Simulation summary

Crystal; Case; Functional; Remark; Mixing energy relative to isostructural Ge2SeTe and Ge2STe sheets [meV per atom]
Ge8SeS3Te4; sheet; PET-MAD-S 1.6 (machine-learned potential); doubtful: it relaxed to a cell whose proportions differ from the given one's by over 8%; -0.230